Formula	Symmetry	Case	measured	Method	Work function φ [eV]
zirconium	P63/mmc, No. 194	(10-10) surface, top layer half a plane of Zr, then Zr	Zr (phase not stated): work function = 4.12 eV (Richardson value, thermionic emission)	DFT-r2SCAN	3.62
PdNbSi	Pnma, No. 62	(100) surface, top layer Nb, then Pd	-	DFT-r2SCAN	3.46
Ni2CoSc8	C2/m, No. 12	(010) surface, top layer Ni2CoSc8, then Ni2CoSc8	-	DFT-r2SCAN	3.51
SnCu3F8	C222, No. 21	(110) surface, top layer half a plane of Cu, then F	-	DFT-r2SCAN	5.36
Co3TbB2	P6/mmm, No. 191	(11-20) surface, top layer 2 Co, then TbCoB2	-	DFT-r2SCAN	4.20
LaPd2O4	I41/a	(001) surface, ending in half a plane of O over La	-	DFT-r2SCAN	4.30
Al3Fe2Si	Fd-3m, No. 227	(100) surface, top layer half a plane of Al, then Al	-	DFT-r2SCAN	4.39
Zr5S8	R-3m, No. 166	(10-11) surface, top layer half a plane of S, then 3 Zr	-	DFT-r2SCAN	4.55
TiP-type zirconium monoarsenide	-	(0001) surface, top layer half a plane of As, then Zr	-	DFT-r2SCAN	5.03
Zr8O3N	C2/m, No. 12	(110) surface, top layer half a plane of O, then 2 Zr	-	DFT-r2SCAN	3.99
GaZr3Hf3Sb2	P-62m, No. 189	(11-20) surface, top layer Hf, then 2 Zr	-	DFT-r2SCAN	3.65
CuSiAsS	R3m, No. 160	(11-20) surface, top layer CuSiAsS, then CuSiAsS	-	DFT-r2SCAN	4.82